Formula  Symmetry  Method  Calculated bandgap [eV]
TlAt  Fm-3m  HSE06  2.29